Calculated properties

With DFT-r2SCAN, we obtain for Ge substituting for In in Au2In (Cmc21) (1 in 12) an electronic density of states near the Fermi level (within about 0.4 eV) of 0.253 states/eV per atom.